Relaxed structures from a DFT study of the etch step (*Ge)GeH2F + HF(g) → *GeH + GeH2F2(g) (HF breaking the last Ge-Ge back bond) on Ge(111), with one H on each top Ge atom

They can include metastable forms, forms that only their symmetry keeps from distorting, and reference structures, such as a clean host or a free molecule. Many lattices were held, and may come from another functional. Learned potentials proposed many of the starting structures, and made any amorphous part.

A slab (2 F, 55 Ge and 20 H atoms), relaxed in r2SCAN+rVV10 with the first 27 atoms held:
77
Lattice="11.9997 0 0 -5.9999 10.3921 0 0 0 27.5" pbc="T T F"
H 0 0 6
H 4 0 6
H 8 0 6
H -2 3.464 6
H 2 3.464 6
H 6 3.464 6
H -4 6.928 6
H 0 6.928 6
H 4 6.928 6
Ge 0 0 7.541
Ge 4 0 7.541
Ge 8 0 7.541
Ge -2 3.464 7.541
Ge 2 3.464 7.541
Ge 6 3.464 7.541
Ge -4 6.928 7.541
Ge 0 6.928 7.541
Ge 4 6.928 7.541
Ge 0 2.309 8.358
Ge 4 2.309 8.358
Ge 8 2.309 8.358
Ge -2 5.773 8.358
Ge 2 5.773 8.358
Ge 6 5.773 8.358
Ge -4 9.237 8.358
Ge 0 9.237 8.358
Ge 4 9.237 8.358
Ge -0.001 2.316 10.797
Ge 4.002 2.307 10.792
Ge 8.001 2.307 10.792
Ge -1.992 5.769 10.796
Ge 1.996 5.771 10.8
Ge 5.999 5.772 10.798
Ge -4.001 9.239 10.791
Ge 0.005 9.238 10.791
Ge 3.998 9.236 10.798
Ge 2 1.155 11.6
Ge 6.003 1.154 11.611
Ge 10.002 1.154 11.611
Ge 0.003 4.618 11.643
Ge 4 4.614 11.612
Ge 8.004 4.616 11.607
Ge -1.997 8.084 11.592
Ge 2 8.079 11.622
Ge 6.001 8.082 11.62
Ge 2.006 1.167 14.036
Ge 8.004 4.599 14.05
Ge -1.964 8.095 14.026
Ge 6.005 1.155 14.054
Ge 10.001 1.154 14.052
Ge 0.006 4.62 14.094
Ge 3.998 4.621 14.055
Ge 2.008 8.077 14.07
Ge 6.006 8.101 14.072
Ge 0.012 0.023 14.845
Ge 3.999 0.004 14.827
Ge 5.998 3.464 14.846
Ge -3.967 6.927 14.776
Ge 2.006 10.39 14.848
Ge -1.996 3.457 14.857
Ge 2.009 3.459 14.863
Ge 0.005 6.931 14.867
Ge 4.02 6.929 14.861
H 0.017 0.044 16.391
H 8.008 0.008 16.398
H 2.033 3.392 16.404
H 9.982 3.446 16.406
H 6.012 3.459 16.396
H -3.901 6.901 16.35
H -0.062 6.981 16.407
H -2.004 10.381 16.377
H 6.93 7.584 17.145
F 2.166 5.909 17.255
Ge 3.747 6.723 17.261
F 6.207 7.96 17.616
H 4.645 5.715 17.972
H 3.493 7.995 18.063

A slab (2 F, 55 Ge and 20 H atoms), relaxed in r2SCAN+rVV10 with the first 27 atoms held:
77
Lattice="11.9997 0 0 -5.9999 10.3921 0 0 0 27.5" pbc="T T F"
H 0 0 6
H 4 0 6
H 8 0 6
H -2 3.464 6
H 2 3.464 6
H 6 3.464 6
H -4 6.928 6
H 0 6.928 6
H 4 6.928 6
Ge 0 0 7.541
Ge 4 0 7.541
Ge 8 0 7.541
Ge -2 3.464 7.541
Ge 2 3.464 7.541
Ge 6 3.464 7.541
Ge -4 6.928 7.541
Ge 0 6.928 7.541
Ge 4 6.928 7.541
Ge 0 2.309 8.358
Ge 4 2.309 8.358
Ge 8 2.309 8.358
Ge -2 5.773 8.358
Ge 2 5.773 8.358
Ge 6 5.773 8.358
Ge -4 9.237 8.358
Ge 0 9.237 8.358
Ge 4 9.237 8.358
Ge -0.001 2.317 10.797
Ge 4.002 2.313 10.796
Ge 8.001 2.31 10.793
Ge -1.994 5.77 10.797
Ge 1.998 5.771 10.804
Ge 5.998 5.77 10.796
Ge -3.997 9.241 10.786
Ge 0.004 9.237 10.795
Ge 3.996 9.237 10.796
Ge 2.001 1.156 11.599
Ge 6.004 1.155 11.61
Ge 10.002 1.155 11.611
Ge 0.003 4.619 11.642
Ge 4 4.619 11.632
Ge 8.003 4.618 11.61
Ge -1.999 8.083 11.598
Ge 2.002 8.079 11.631
Ge 6.004 8.084 11.596
Ge 2.003 1.154 14.035
Ge -1.998 8.085 14.034
Ge 6.004 8.083 14.033
Ge 6.003 1.152 14.053
Ge 10 1.154 14.055
Ge 0.004 4.62 14.095
Ge 4.001 4.62 14.084
Ge 8.003 4.616 14.053
Ge 2.006 8.075 14.083
Ge 8.004 -0.001 14.848
Ge 6.008 3.459 14.846
Ge -3.996 6.93 14.823
Ge -5.993 10.389 14.824
Ge -2 10.389 14.825
Ge 2.006 3.446 14.857
Ge 9.999 3.46 14.854
Ge -0.011 6.938 14.857
Ge 4.023 6.935 14.85
H 8.006 0.016 16.4
H 2.015 3.355 16.401
H 6.028 3.447 16.398
H 9.983 3.447 16.406
H -3.992 6.936 16.375
H -0.082 6.986 16.401
H 4.1 6.975 16.386
H -5.983 10.385 16.376
H -2.002 10.381 16.377
F 1.991 5.766 17.396
Ge 2.345 5.958 19.079
F 3.821 6.854 19.109
H 2.63 4.578 19.638
H 1.258 6.835 19.672

A slab (2 F, 55 Ge and 20 H atoms), relaxed in r2SCAN+rVV10 with the first 27 atoms held:
77
Lattice="11.9997 0 0 -5.9999 10.3921 0 0 0 27.5" pbc="T T F"
H 0 0 6
H 4 0 6
H 8 0 6
H -2 3.464 6
H 2 3.464 6
H 6 3.464 6
H -4 6.928 6
H 0 6.928 6
H 4 6.928 6
Ge 0 0 7.541
Ge 4 0 7.541
Ge 8 0 7.541
Ge -2 3.464 7.541
Ge 2 3.464 7.541
Ge 6 3.464 7.541
Ge -4 6.928 7.541
Ge 0 6.928 7.541
Ge 4 6.928 7.541
Ge 0 2.309 8.358
Ge 4 2.309 8.358
Ge 8 2.309 8.358
Ge -2 5.773 8.358
Ge 2 5.773 8.358
Ge 6 5.773 8.358
Ge -4 9.237 8.358
Ge 0 9.237 8.358
Ge 4 9.237 8.358
Ge 0.003 2.307 10.785
Ge 4.005 2.306 10.798
Ge 7.993 2.307 10.795
Ge -2.002 5.776 10.795
Ge 1.999 5.78 10.795
Ge 6 5.772 10.793
Ge -3.992 9.236 10.797
Ge -0.006 9.241 10.803
Ge 3.996 9.236 10.795
Ge 2.002 1.154 11.609
Ge 6.001 1.153 11.643
Ge 10.002 1.157 11.594
Ge 0.001 4.614 11.593
Ge 4 4.618 11.606
Ge 7.999 4.616 11.609
Ge -1.997 8.08 11.639
Ge 1.995 8.087 11.626
Ge 6.002 8.083 11.604
Ge 2.011 1.148 14.049
Ge 10.001 1.157 14.027
Ge -0.001 4.611 14.026
Ge 6.006 8.09 14.047
Ge 5.999 1.151 14.095
Ge 3.999 4.609 14.05
Ge 8.001 4.617 14.052
Ge -1.995 8.083 14.09
Ge 1.972 8.095 14.077
Ge -0.002 0.01 14.829
Ge -1.993 3.459 14.825
Ge 1.993 3.46 14.83
Ge 3.993 6.931 14.809
Ge 7.996 6.922 14.849
Ge 3.997 -0.001 14.876
Ge 8.021 0.017 14.859
Ge 6.004 3.469 14.856
Ge -0.006 6.895 14.858
H 3.957 0.02 16.42
H 11.991 0.01 16.38
H 8.112 0.063 16.398
H -1.98 3.452 16.375
H 1.99 3.468 16.381
H 6.004 3.498 16.407
H -0.009 6.795 16.397
H 7.969 6.909 16.4
Ge 3.93 6.987 17.237
F 0.176 9.138 17.468
H 0.97 8.648 17.578
F 2.371 7.76 17.674
H 4.944 7.903 17.926
H 3.829 5.639 17.957

A slab (2 F, 55 Ge and 20 H atoms), relaxed in r2SCAN+rVV10 with the first 27 atoms held:
77
Lattice="11.9997 0 0 -5.9999 10.3921 0 0 0 27.5" pbc="T T F"
H 0 0 6
H 4 0 6
H 8 0 6
H -2 3.464 6
H 2 3.464 6
H 6 3.464 6
H -4 6.928 6
H 0 6.928 6
H 4 6.928 6
Ge 0 0 7.541
Ge 4 0 7.541
Ge 8 0 7.541
Ge -2 3.464 7.541
Ge 2 3.464 7.541
Ge 6 3.464 7.541
Ge -4 6.928 7.541
Ge 0 6.928 7.541
Ge 4 6.928 7.541
Ge 0 2.309 8.358
Ge 4 2.309 8.358
Ge 8 2.309 8.358
Ge -2 5.773 8.358
Ge 2 5.773 8.358
Ge 6 5.773 8.358
Ge -4 9.237 8.358
Ge 0 9.237 8.358
Ge 4 9.237 8.358
Ge 0 2.302 10.789
Ge 4.002 2.306 10.799
Ge 7.995 2.306 10.796
Ge -2.005 5.772 10.794
Ge 2.002 5.769 10.796
Ge 5.997 5.77 10.796
Ge -4.001 9.237 10.795
Ge -0.005 9.239 10.796
Ge 3.998 9.235 10.794
Ge 6 1.15 11.632
Ge 2.001 1.153 11.615
Ge 9.999 1.152 11.605
Ge -0.001 4.611 11.596
Ge 4.001 4.614 11.625
Ge 7.998 4.615 11.613
Ge -2.002 8.08 11.616
Ge 1.996 8.081 11.606
Ge 6.001 8.079 11.609
Ge 9.998 1.15 14.043
Ge -0.002 4.586 14.034
Ge 2.002 1.148 14.057
Ge 5.999 1.15 14.078
Ge 4.004 4.606 14.073
Ge 7.992 4.613 14.056
Ge -2.017 8.087 14.063
Ge 2.002 8.091 14.051
Ge 6.003 8.086 14.052
Ge -0.003 0.003 14.842
Ge 9.994 3.456 14.836
Ge -0.004 6.903 14.783
Ge 4.002 6.929 14.832
Ge 3.997 -0.001 14.862
Ge 8.009 0.004 14.855
Ge 1.998 3.456 14.851
Ge 6.005 3.456 14.868
Ge 7.993 6.917 14.855
H 8.066 0.006 16.399
H 11.995 0.001 16.392
H 6.024 3.449 16.41
H -1.985 3.456 16.386
H 1.983 3.464 16.4
H -0.008 6.818 16.351
H 7.99 6.92 16.404
H -2.029 10.39 16.407
H 0.055 8.195 17.191
Ge 3.966 6.921 17.258
F 0.124 9.036 17.593
F 4.735 5.406 17.715
H 2.563 6.848 17.867
H 4.81 8.006 17.933

A slab (2 F, 55 Ge and 20 H atoms), relaxed in r2SCAN+rVV10 with the first 27 atoms held:
77
Lattice="11.9997 0 0 -5.9999 10.3921 0 0 0 27.5" pbc="T T F"
H 0 0 6
H 4 0 6
H 8 0 6
H -2 3.464 6
H 2 3.464 6
H 6 3.464 6
H -4 6.928 6
H 0 6.928 6
H 4 6.928 6
Ge 0 0 7.541
Ge 4 0 7.541
Ge 8 0 7.541
Ge -2 3.464 7.541
Ge 2 3.464 7.541
Ge 6 3.464 7.541
Ge -4 6.928 7.541
Ge 0 6.928 7.541
Ge 4 6.928 7.541
Ge 0 2.309 8.358
Ge 4 2.309 8.358
Ge 8 2.309 8.358
Ge -2 5.773 8.358
Ge 2 5.773 8.358
Ge 6 5.773 8.358
Ge -4 9.237 8.358
Ge 0 9.237 8.358
Ge 4 9.237 8.358
Ge 0 2.318 10.798
Ge 4.001 2.308 10.793
Ge 8.002 2.308 10.793
Ge -1.991 5.771 10.796
Ge 1.998 5.774 10.799
Ge 5.999 5.774 10.797
Ge -4.004 9.239 10.792
Ge 0.005 9.242 10.792
Ge 4 9.239 10.798
Ge 2 1.155 11.605
Ge 6.003 1.157 11.614
Ge 10.004 1.157 11.616
Ge 0.005 4.621 11.642
Ge 4.001 4.616 11.614
Ge 8.004 4.618 11.603
Ge -1.997 8.086 11.59
Ge 2.002 8.083 11.617
Ge 6 8.083 11.623
Ge 2.003 1.167 14.041
Ge 8.007 4.595 14.046
Ge -1.968 8.096 14.023
Ge 6.005 1.155 14.058
Ge 10.003 1.155 14.058
Ge 0.009 4.626 14.093
Ge 4 4.62 14.057
Ge 2.005 8.078 14.063
Ge 6.005 8.1 14.074
Ge 3.997 0.004 14.831
Ge 6.001 3.464 14.848
Ge -3.969 6.924 14.772
Ge 2.007 10.39 14.847
Ge 0.01 0.02 14.852
Ge -1.991 3.46 14.858
Ge 2.01 3.461 14.864
Ge 0.001 6.937 14.865
Ge 4.017 6.93 14.857
H -3.9 6.896 16.347
H 0.014 0.039 16.398
H 8.004 0.004 16.397
H 2.03 3.401 16.407
H 6.019 3.462 16.398
H 9.981 3.455 16.407
H -0.06 6.987 16.406
H -2.001 10.377 16.381
H 6.962 7.604 17.148
F 2.182 5.946 17.288
Ge 3.765 6.755 17.261
F 6.244 7.995 17.613
H 4.668 5.758 17.983
H 3.525 8.04 18.047
